Computed values

Calculations on a Si vacancy near the SiO₂/Si₀.₇₅Ge₀.₂₅(110) interface (Si₀.₇₅Ge₀.₂₅ strained to Si) (0.8 Å into the Si0.75Ge0.25 from interface 2, at a site bonded to 1 O + 3 Si) with HSE (remark: one site in one model; one charge is only metastable; includes a wider rearrangement of the stack; its rebonding leaves an atom further out short of a bond; not converged with the cell's size; this method missed its lab check) yield an ET,vert(+2→+1) − EV(Si₀.₇₅Ge₀.₂₅) of -0.19 eV, an E_relax after vertical transition (+2 → +1) of 0.22 eV and a ΔQ (+2/+1) of 2.4 amu^½ Å.